DFT results

rhombohedral HgMn3Te4 in R3m by DFT (PBEsol) (remark: not the ground state) → formation energy per atom 0.08 eV per atom
tetragonal Al4CuNi2 in I4/mmm by r2SCAN meta-GGA → formation energy per atom -0.43 eV per atom
Pd3Ag3Sn2 in P-6m2 by HSE06 hybrid DFT → formation energy per atom -0.33 eV per atom
tetragonal As4BeCuGe2 in I-42m by r2SCAN meta-GGA → formation energy per atom -0.11 eV per atom
triclinic BaNbO7SrTa in P1 by MACE-MPA-0+D3(BJ) (machine-learned potential) (remark: doubtful: it relaxed to a cell whose proportions differ from the given one's by over 8%) → formation energy per atom -3.05 eV per atom
orthorhombic AgAu4Ba2Cd2Zn in C222 by DFT (PBEsol) → formation energy per atom -0.45 eV per atom
orthorhombic As5Nb2Ta in Cmc21 by DFT (PBEsol) → formation energy per atom -0.22 eV per atom
rhombohedral Cl2NNa5 in R-3m by PET-MAD-S 1.6 (machine-learned potential) → formation energy per atom -0.95 eV per atom
monoclinic La3O12Si2Y2 in C2/m by SevenNet-0 (machine-learned potential) → formation energy per atom -3.16 eV per atom
orthorhombic Al3NbO7 in Cmcm by optB86b-vdW (remark: doubtful: it includes the strain energy of another functional's geometry) → formation energy per atom -2.81 eV per atom
cubic Ga2La6NO in Fm-3m by DFT (PBEsol) → formation energy per atom -1.18 eV per atom
LaBiAl2O6 in R3 by DFT (PBEsol) → formation energy per atom -2.78 eV per atom
orthorhombic FH2K3 in Immm by DFT-LDA (remark: doubtful: it includes the strain energy of another functional's geometry) → formation energy per atom -1.17 eV per atom
gamma-GaSe in R3m by r²SCAN+D3(BJ) → formation energy per atom -0.68 eV per atom [experiment: GaSe (phase not stated): formation enthalpy -161.2 kJ/mol]
rhombohedral Se6SnTi2 in R-3 by DFT-LDA (remark: doubtful: it includes the strain energy of another functional's geometry) → formation energy per atom -0.79 eV per atom
tetragonal AsCaLi in P4/nmm by WC → formation energy per atom -0.75 eV per atom
tetragonal AsCa4ClSe2 in I4/mmm by r²SCAN+rVV10 → formation energy per atom -2.16 eV per atom
tetragonal Au2C4KRb in I4/mmm by PBEsol+D3(BJ) (remark: doubtful: it includes the strain energy of another functional's geometry) → formation energy per atom 0.36 eV per atom
tetragonal AlRh2Zn in P4/mmm by SCAN → formation energy per atom -0.91 eV per atom
rhombohedral Lu4O9Sr3 in R32 by r2SCAN meta-GGA → formation energy per atom -3.49 eV per atom
monoclinic NbTa in P21/m by HSE06 hybrid DFT → formation energy per atom -0.01 eV per atom
orthorhombic BaCaNi2Sb4V2 in C222 by PET-OMat-S (machine-learned potential) → formation energy per atom -0.35 eV per atom
Sr3STe2 in I4/mmm by r2SCAN meta-GGA → formation energy per atom -2.12 eV per atom
tetragonal Mg5Zr3 in I4/mmm by AM05 (remark: doubtful: it includes the strain energy of another functional's geometry) → formation energy per atom 0.10 eV per atom